According to r²SCAN on HSE06 geometries, a complex of a native nitrogen interstitial and a gallium atom occupying an aluminum lattice site in wurtzite aluminum nitride (charge +1, spin 1, about Cs symmetry, nucleus: N with 3 Al at 1.87 to 1.91 Å and 1 Ga at 1.89 Å, 2.85 Å from the atom with the most spin, mean of 2 alike) has a quadrupole coupling eQVzz/h of ¹⁴N of 1.22 MHz and a net spin on the atom (in its Voronoi cell) of 0.035 electrons.
According to PBEsol on HSE06 geometries, a complex of an yttrium atom occupying a germanium lattice site and a nitrogen atom occupying an oxygen lattice site in α-quartz germania (charge +1, spin 1/2, about C1 symmetry, nucleus: N with 1 O at 1.33 Å, 1 Ge at 1.89 Å and 1 Y at 2.37 Å, part of the defect and with the most spin) (remark: a lower, rearranged state exists; the sign means little, as η is near 1) has a quadrupole coupling eQVzz/h of ¹⁴N of -4.03 MHz.
According to r²SCAN on HSE06 geometries, a complex of a fluorine atom occupying a nitrogen lattice site and an arsenic atom occupying a nitrogen lattice site in α-gallium(III) nitride (charge +1, spin 1/2, about C1 symmetry, nucleus: N with 4 Ga at 1.92 to 1.96 Å, 3.37 Å from the atom with the most spin, mean of 2 alike) (remark: this charge is never the stable one; the sign means little, as η is near 1) has a quadrupole coupling eQVzz/h of ¹⁴N of -0.34 MHz.
At the r²SCAN on HSE06 geometries level, Mg on B's site next to a vacancy of N in BN (F-43m) (charge +1, spin 1/2, about C3v symmetry, nucleus: N with 4 B at 1.49 to 1.61 Å, 1.49 Å from the atom with the most spin, mean of 6 alike) shows a quadrupole coupling eQVzz/h of ¹⁴N of -0.83 MHz and a net spin on the atom (in its Voronoi cell) of 0.018 electrons.